Within HSE06 on r2SCAN geometries, an O atom (bonded to 1 In, 1 Ga and 1 Zn; 3.16 Å from the defect) at an O vacancy (charge +2; the missing O was bonded to 2 Ga and 2 Zn; nearest metals Ga at 2.1 Å, Zn at 2.2 Å, Zn at 2.5 Å, Ga at 2.6 Å and Ga at 3.4 Å) in a-InGaZnO (In:Ga:Zn = 1:2:1) (remark: such values missed their lab check; a learned potential made the glass) is found to have a ¹⁷O QCC (C_Q) of 4.29 MHz.
An O atom (bonded to 4 In at 2.09 to 2.34 Å) in amorphous oxide of In and Ga in the atomic ratio 3:1 (defect-free, quenched sample 6) was studied in HSE06 on r2SCAN geometries (remark: such values missed their lab check; a learned potential made the glass), where its ¹⁷O QCC (C_Q) equals 3.00 MHz.
An O atom (bonded to 2 In and 1 Ga at 1.90 to 2.10 Å) in amorphous In-Ga-Zn oxide (In:Ga:Zn = 2:3:1) (defect-free, quenched sample 4) was studied in HSE06 on r2SCAN geometries (remark: such values missed their lab check; a learned potential made the glass), where its ¹⁷O QCC (C_Q) equals 6.48 MHz.
An O atom (bonded to 3 In at 2.01 to 2.10 Å) in amorphous oxide of In and Ga in the atomic ratio 1:1 (defect-free, quenched sample 6) was studied in HSE06 on r2SCAN geometries (remark: such values missed their lab check; a learned potential made the glass), where its ¹⁷O QCC (C_Q) equals 5.69 MHz.
An O atom (bonded to 1 In and 2 Ga; to 1 In, 2 Ga and 1 Zn without the defect; 2.42 Å from the defect) at an O vacancy (charge +2; the missing O was bonded to 1 In, 1 Ga and 1 Zn; nearest metals Ga at 2.4 Å, In at 2.5 Å, Zn at 2.6 Å, Ga at 2.8 Å and Zn at 3.3 Å) in low-density amorphous structure of InGaZnO4 at 5.24 grams per cubic centimetre was studied in DFT (r2SCAN) (remark: such values missed their lab check; a learned potential made the glass), where its ¹⁷O QCC (C_Q) equals 4.78 MHz and its quadrupolar asymmetry equals 0.65.
Within HSE06 on r2SCAN geometries, an O atom (bonded to 2 In and 2 Zn; 3.50 Å from the defect) at an O vacancy (charge +2; the missing O was bonded to 1 Ga and 3 Zn; nearest metals Zn at 1.7 Å, Zn at 2.4 Å, Ga at 2.4 Å, Zn at 3.0 Å and Ga at 3.3 Å) in a-InGaZnO (In:Ga:Zn = 1:1:2) (remark: such values missed their lab check; a learned potential made the glass; includes a lasting rearrangement of the glass) is found to have a ¹⁷O QCC (C_Q) of -2.54 MHz.
An O atom (bonded to 4 Zn; 3.86 Å from the defect) at an O vacancy (charge 0; the missing O was bonded to 4 Zn; nearest metals Zn at 1.5 Å, Zn at 1.8 Å, Zn at 1.9 Å, Zn at 2.5 Å and Zn at 3.3 Å) in amorphous oxide of Ga and Zn in the atomic ratio 1:5 was studied in LAK on r2SCAN geometries (remark: such values missed their lab check; a learned potential made the glass), where its ¹⁷O QCC (C_Q) equals 2.08 MHz.
Within DFT (r2SCAN), an O atom (bonded to 3 In and 1 Zn at 2.01 to 2.19 Å) in amorphous oxide of In and Zn in the atomic ratio 1:2 (defect-free, quenched sample 7) (remark: such values missed their lab check; a learned potential made the glass; the sign means little, as η is near 1) is found to have a ¹⁷O QCC (C_Q) of -1.27 MHz and a quadrupolar asymmetry of 0.93.
An O atom (bonded to 3 In at 2.04 to 2.17 Å) in amorphous oxide of In and Ga in the atomic ratio 2:1 (defect-free, quenched sample 7) was studied in DFT (r2SCAN) (remark: such values missed their lab check; a learned potential made the glass), where its ¹⁷O QCC (C_Q) equals 4.68 MHz and its quadrupolar asymmetry equals 0.78.
Within HSE06 on r2SCAN geometries, an O atom (bonded to 2 Ga and 2 Zn at 1.89 to 2.05 Å) in amorphous oxide of Ga and Zn in the atomic ratio 2:1 (defect-free, quenched sample 8) (remark: such values missed their lab check; a learned potential made the glass) is found to have a ¹⁷O QCC (C_Q) of -2.94 MHz.
Within DFT (r2SCAN), an O atom (bonded to 1 Ga and 2 Zn; 3.24 Å from the defect) at an O vacancy (charge +2; the missing O was bonded to 2 Ga and 1 Zn; nearest metals Ga at 2.0 Å, Ga at 2.1 Å, Zn at 2.1 Å, Ga at 2.2 Å and Ga at 3.2 Å) in amorphous Ga-Zn oxide (Ga:Zn = 1:1) (remark: such values missed their lab check; a learned potential made the glass; includes a lasting rearrangement of the glass) is found to have a ¹⁷O QCC (C_Q) of 5.85 MHz and a quadrupolar asymmetry of 0.53.
Within DFT (r2SCAN), an O atom (bonded to 2 In and 1 Zn; to 3 In and 1 Zn without the defect; 3.14 Å from the defect) at interstitial H (charge -1; as a hydroxyl; nearest metals In at 2.4 Å, Zn at 2.5 Å, In at 2.7 Å, In at 2.9 Å and In at 2.9 Å) in amorphous oxide of In and Zn in the atomic ratio 5:1 (remark: such values missed their lab check; a learned potential made the glass; it may ionize in a larger cell; metals trap two of the electrons, and in HSE06 such forms are almost never as stable as charge +1) is found to have a ¹⁷O QCC (C_Q) of 3.51 MHz and a quadrupolar asymmetry of 0.50.
Within HSE06 on r2SCAN geometries, an O atom (bonded to 4 Zn; 2.47 Å from the defect) at interstitial H (charge -1; as H on metal; nearest metals Zn at 1.7 Å, Zn at 1.7 Å, Zn at 1.7 Å, Zn at 3.3 Å and Zn at 3.4 Å) in amorphous oxide of In and Zn in the atomic ratio 1:5 (remark: such values missed their lab check; a learned potential made the glass; usually not the lowest form at this charge) is found to have a ¹⁷O QCC (C_Q) of 1.88 MHz.
An O atom (bonded to 3 In and 1 Zn; 3.34 Å from the defect) at an O vacancy holding one H (charge -1; as H on metal; the missing O was bonded to 3 In; nearest metals In at 1.8 Å, In at 2.0 Å, In at 3.0 Å, In at 3.5 Å and Zn at 3.5 Å) in amorphous oxide of In and Zn in the atomic ratio 2:1 was studied in LAK on r2SCAN geometries (remark: such values missed their lab check; a learned potential made the glass; it may ionize in a larger cell; metals trap two of the electrons, and in HSE06 such forms are almost never as stable as charge +1; includes a lasting rearrangement of the glass), where its ¹⁷O QCC (C_Q) equals -2.15 MHz.
An O atom (bonded to 2 In and 1 Zn at 1.98 to 2.14 Å) in a-InGaZnO (In:Ga:Zn = 2:1:2) (defect-free, quenched sample 6) was studied in DFT (r2SCAN) (remark: such values missed their lab check; a learned potential made the glass), where its ¹⁷O QCC (C_Q) equals 4.82 MHz and its quadrupolar asymmetry equals 0.69.
Within LAK on r2SCAN geometries, an O atom (bonded to 3 In and 1 Zn; 2.55 Å from the defect) at an O vacancy holding two H (charge 0; as two H on metals; the missing O was bonded to 2 In and 1 Ga; nearest metals Ga at 2.0 Å, In at 2.0 Å, In at 2.2 Å, Ga at 3.2 Å and Ga at 3.4 Å) in amorphous In-Ga-Zn oxide (In:Ga:Zn = 3:2:1) (remark: such values missed their lab check; a learned potential made the glass; the sign means little, as η is near 1) is found to have a ¹⁷O QCC (C_Q) of -1.31 MHz.